We ran DD-PBE0 on HSE06 geometries on the N_{i}-Ta_{Hf} complex in monoclinic HfO2 (charge -3, spin 1/2, about C1 symmetry, nucleus: Hf with 7 O at 2.06 to 2.20 Å, 3.38 Å from the atom with the most spin) and found that its spin density integrated over the atom's Voronoi cell is 0.013 electrons.